Simulation summary

Formula, Space group, Method, Total magnetic moment per atom [μB/atom]
LaHg3, P63/mmc, DFT (r2SCAN), 0.0